- Sr3Ir2O9 (space group R-3c): r²SCAN maximum magnon velocity 22 km/s
- monoclinic MnZn₄O₅ (space group Cm): r²SCAN maximum magnon velocity 15 km/s